formula, space group, method, result
ordered BiIn0.5Ga0.5O3, P-6m2, DFT (PBEsol), mean electron effective mass 0.36 electron masses
ordered ScIn0.5Ga0.5O3, R3, HSEsol, theoretical band gap 5.4 eV